1. Sr15BeCo8Nb8O48 in P1: r²SCAN+U net spin moment 0.00 μB per atom
2. Ac₄Ir₂Cl(0001) surface in No. 166: RPBE RPBE adsorption energy of N 0.02 eV
3. LuCo₃NiB in No. 191: r²SCAN+rVV10 (remark: the magnetic order is undecided) net spin moment 0.54 μB per atom
4. insizwaite (PtBi₂), (100) slab: r²SCAN vacuum work function 4.27 eV
5. NaAgBi in P4/nmm: r²SCAN+rVV10 ρ_calc 7.40 g/cm^3, E_hull (compound itself excluded from the hull) 89 meV per atom, atomization energy per atom 2.45 eV per atom, DOS at the Fermi level 0.38 per eV per atom
6. In₂TeS₄ in No. 87: r²SCAN ρ_calc 4.31 g/cm^3, E_hull (compound itself excluded from the hull) 47 meV per atom, atomization energy per atom 3.20 eV per atom
7. Pb3GeO5 in P21: r²SCAN+rVV10 bulk elastic modulus 39 GPa
8. Ba5Ga4Se10 in C2, (021) surface: r²SCAN (remark: perhaps lowered by a distortion) surface energy σ 0.40 J m-2
9. AgBiO₂ in No. 11: HSE calculated VBM–CBM gap 2.26 eV
10. ZnBe₂Se₃ in No. 9: r²SCAN bulk elastic modulus 74 GPa
11. Hg4SiSe6 in Cc: r²SCAN+rVV10 calculated VBM–CBM gap 0.32 eV
12. Sm₂ZrS₅ in No. 62: HSE (remark: 4f levels left out) calculated VBM–CBM gap 1.86 eV
13. NiPdGa in No. 62: r²SCAN+rVV10 volume 13.0 Å³/atom
14. AgZn₂AlS₄ in No. 121, face: (1 1 0): a search for surface states (r²SCAN) calculated total extent of surface states into the band gap 0.06 eV, calculated energy by which filled surface states extend into the bandgap 0.06 eV, calculated energy depth to which empty surface states extend into the bandgap 0.00 eV
15. Sc₅Bi₄Te in No. 87: r²SCAN+rVV10 surface energy for the energetically favored orientation and termination 0.62 J m-2, work function of the most stable termination of the lowest-energy surface 3.87 eV
16. TiPtZn2 in F-43m, (110) surface: r²SCAN vacuum work function 4.45 eV
17. Sc₂Mn₃RhSi₄ in No. 115: r²SCAN ΔHf -0.69 eV per atom
18. ZnAl₂O₄ spinel in No. 227: r²SCAN rigidity modulus 110 GPa, Young's modulus E 282 GPa; vs measured: shear modulus 95.1 GPa (gahnite, Voigt-Reuss-Hill average, Brillouin scattering), Young's modulus 242 GPa (spinel, ceramic, fully dense)
19. KLuW2O8 in C2/c: r²SCAN ΔHf -2.76 eV per atom
20. YTa₃O₉ in No. 11: r²SCAN high-frequency dielectric constant ε∞ (r2SCAN) 4.85
21. Ti5GaSb2 in I4/mcm, (100) surface: r²SCAN r2SCAN energy change on adsorption of H₂O without dissociation -1.18 eV
22. Pb₄SnTeS₄ in No. 160: r²SCAN+rVV10 net spin moment 0.00 μB per atom
23. BiCo₂O₆ in No. 162: r²SCAN+rVV10 largest local moment 0.39 Bohr magnetons, saturation magnetic polarisation Js 0.15 T, abs(P(EF)) 78 %, energy change from FM to the most stable non-FM ordering 5 meV per magnetic atom
24. La₃Ni₄P₄O₂(001) surface in No. 139, NSP calculation: r²SCAN (remark: perhaps lowered by a distortion) surface energy σ 1.34 J m-2
25. ZnAl2SiN4 in I-42m: r²SCAN+rVV10 ΔHf -1.34 eV per atom
26. MnTa₄C₂S₄ in No. 166: r²SCAN+rVV10 (remark: the magnetic order is undecided) net spin moment 0.00 μB per atom
27. MgS₂ in No. 205: r²SCAN calculated VBM–CBM gap 2.82 eV
28. SrMg2N2 in P-3m1: HSE calculated VBM–CBM gap 2.95 eV
29. K₂Ta₅O₉ in No. 123: r²SCAN ρ_calc 9.13 g/cm^3, E_hull (compound itself excluded from the hull) 21 meV per atom, atomization energy per atom 6.83 eV per atom, DOS at the Fermi level 0.18 per eV per atom
30. ZnInAsSe in No. 160, Cr-on-In substitution: r²SCAN+rVV10, against HSE06's band edges donor level below the CBM 0.91 eV, energy separation between the deepest defect level and the nearest band edge 0.12 eV
31. YIrAl in Pnma, (101) surface: r²SCAN vacuum work function 3.21 eV
32. FeIn(BO₃)₂ in No. 148, gap: HSE06, wavelength: 589, thickness: 500: r²SCAN+U calculated Kane energy EP of the lowest direct interband transition 0.03 eV